[r2SCAN] Zr4TiPt in Amm2: average distance from Zr to its 14 nearest neighbors = 3.189 Å